Rh4As2P3Te3 in R3 was studied in r²SCAN, where its V/N equals 18 Å³/atom. Within r²SCAN+rVV10, U2N2ICl in P4mm is found to have a D_calc of 8.85 g/cc, a formation energy with respect to competing phases of 19 meV/atom, a cohesive energy of 5.90 eV atom⁻¹ and a DOS at the Fermi level of 0.26 per eV per atom. Within r²SCAN, IrCeSb in Pnma is found to have a maximum on-site magnetic moment of 0.80 μB, a magnetisation μ0M of 0.00 T, an unsigned degree of spin polarisation at EF of 0.0 % and an energy by which FM order is favored over the best competing order of -6 meV per magnetic atom. the (010) lutetium monosilicide surface in Pnma was studied in PBE, where its surface formation energy equals 1.3 J m⁻². Rb2ZnSnTe4 in I-42m was studied in r²SCAN+rVV10, where its E_form equals -0.8 eV atom⁻¹. Within PBEsol barriers and modes in the five-frequency model, dilute Pb in Ag (750 °C, −0.8 GPa) (remark: positive pressure is hydrostatic tension) is found to have a log₁₀[D_solute/(cm² s⁻¹)] of -9.787. Within r²SCAN, Sn2EuP2 in P-3m1 is found to have a V/N of 27 Å³/atom. GaAcGe in I4_1md was studied in PBEsol, where its E_form equals -0.7 eV atom⁻¹. B2 ZnLa was studied in r²SCAN, where its magnetic moment per atom equals 0.0 μ_B/atom. AlHF2 in P1 was studied in r²SCAN, where its E_form equals -2.6 eV atom⁻¹. Ru8Th5Y3 in Pm-3m was studied in r²SCAN+rVV10, where its D_calc equals 11.01 g/cc, its formation energy with respect to competing phases equals 71 meV/atom, its cohesive energy equals 6.55 eV atom⁻¹ and its DOS at the Fermi level equals 0.45 per eV per atom. Within r²SCAN, OsScP in P-62m is found to have a V/N of 15 Å³/atom.